Calculations on RuCs2Br5Cl (I4mm, tetragonal) with PBEsol (remark: doubtful: the cell and its end members may not have kept one structure) yield an energy of mixing from Cs2RuBr6 and Cs2RuCl6 in the Fm-3m structure of 2.265 meV/atom.